{"compound": "bare Co(0001)", "system": "surface Co atom (bonded to 9 Co, and to N of the adsorbate; 0.2 Å above the adsorbate-free surface's top heavy atom) beside the adsorbed product of the step aniline → NHPh* + H* (aniline dissociates at a bond to H), coverage 1.19 per nm²", "method": "PBEsol ΔSCF on r²SCAN+rVV10 geometries", "remark": "its lab check passed, but had no case like this; the product may have lower forms; about the mean of a spin-split line", "core-level Co 2p3/2 binding-energy shift (relative to the substrate's own line) [eV]": -0.09}
{"compound": "adsorbate-free CoSi2(111) cut to expose an intact Si-Co-Si sandwich layer", "system": "Co atom (in C4CoO4; bonded to 4 C, and to Si of the surface; Co-C 1.76 to 1.83 Å, Co-surface Si 2.46 Å) of reacted Co2(CO)8 (split into 2 × C4CoO4 (on Co and Si)), coverage 0.91 per nm²", "method": "RPBE ΔSCF on r²SCAN+rVV10 geometries", "remark": "not checked against measurements; other products may be lower; less sure for a transition metal in a compound", "core-level Co 2p3/2 binding-energy shift (relative to Co bonded to 5 C and Co in gaseous Co2(CO)8, after adding the adsorbate-free surface's work function) [eV]": -1.84}
{"compound": "pristine RuAl (110) facet", "system": "Co atom (bonded to 3 C and N, and to 2 Al and Ru of the surface) of intact adsorbed Co(CO)3(NO), coverage 1.00 per nm²", "method": "r²SCAN ΔSCF on r²SCAN+rVV10 geometries", "remark": "not checked against measurements; at best metastable, as a reacted form is lower; less sure for a transition metal in a compound", "core-level Co 2p3/2 binding-energy shift (relative to Co bonded to N and 3 C in gaseous Co(CO)3(NO), after adding the adsorbate-free surface's work function) [eV]": -4.04, "initial-state part of the Co 2p3/2 shift (relative to Co bonded to N and 3 C in gaseous Co(CO)3(NO), after adding the adsorbate-free surface's work function) [eV]": -1.17, "final-state (screening) part of the Co 2p3/2 shift (relative to Co bonded to N and 3 C in gaseous Co(CO)3(NO), after adding the adsorbate-free surface's work function) [eV]": -2.87}